Computed values

Task: estimate the r²SCAN+rVV10 with HSE06 band edges result for FeAl6(001) on hexagonal MoS2(0001) (remark: this method failed a lab check: a barrier's change between two metals on one substrate).
Answer: n-type barrier height 0.414 eV and p-type barrier height 1.03 eV

Task: estimate the r²SCAN+rVV10 with HSE06 band edges result for monolayer SnS2 on ZrC(100) (remark: the sheet didn't stay whole; this method failed a lab check: a barrier's change between two contacts, against spectra).
Answer: n-type barrier height 0.206 eV and p-type barrier height 2.26 eV

Task: estimate the r²SCAN with HSE06 band edges result for WGe2 on AlAs(001) (remark: this method failed a lab check: a barrier's change between two contacts on one III–V crystal; this method failed a lab check: a barrier's change between two nitrides or other such compounds on Si or Ge).
Answer: n-type barrier height 0.936 eV and p-type barrier height 1.06 eV

Task: estimate the r²SCAN with HSE06 band edges result for In on BAs(001) (remark: this method failed a lab check: a barrier's change between two contacts on one III–V crystal; this method failed a lab check: a barrier's change between two nitrides or other such compounds on Si or Ge).
Answer: n-type barrier height 1.31 eV and p-type barrier height 0.449 eV

Q: What does r²SCAN+rVV10 with HSE06 band edges give for Ti2AlN(0001) on ZnRh2O4(111) (remark: this method failed a lab check: a barrier's change between two metals on one substrate)?
A: The n-type barrier height is 0.789 eV and the p-type barrier height is 2.14 eV.

Task: estimate the r²SCAN+rVV10 with HSE06 band edges result for Al(100) on KF(100), lattice match 2 (remark: this method failed a lab check: a barrier's change between two metals on one substrate).
Answer: n-type barrier height 2.71 eV and p-type barrier height 5.69 eV

Task: estimate the r²SCAN+rVV10 with HSE06 band edges result for P6422 TaSi2(10-10) on Fm-3m NaCl(100) (remark: this method failed a lab check: a barrier's change between two metals on one substrate).
Answer: n-type barrier height 1.66 eV and p-type barrier height 5.02 eV

Q: What does r²SCAN+rVV10 with HSE06 band edges give for hexagonal C(0001) on Ca3PN(110) (remark: this method failed a lab check: a barrier's change between two metals on one substrate)?
A: The n-type barrier height is 1.63 eV and the p-type barrier height is -0.0104 eV.